{"compound": "6H-SiC", "space_group": "P63mc", "system": "started as P63mc (form 2)", "method": "GFN1-xTB (tight binding)", "energy per atom referenced to form 1 in space group P63mc [meV per atom]": 3.53}
{"compound": "15R-ZnS", "space_group": "R3m", "method": "GGA-PBEsol", "energy per atom referenced to form 1 in space group P63mc [meV per atom]": 0.09}